compound	space group	case	functional	typical dNN(Si–Si) [angstrom]	typical dNN(Si→Al) [angstrom]	typical dNN(Si→Ni) [angstrom]	typical dNN(Al–Al) [angstrom]	typical dNN(Al→Ni) [angstrom]	typical dNN(Ni–Ni) [angstrom]
nickel monoaluminide (NiAl)	#221	random distribution of Si on the Al sublattice, 6.1 defects per 100 lattice sites, i.e. 12% of the Al sublattice	GGA-PBEsol	3.64	2.84	2.38	2.82	2.46	2.77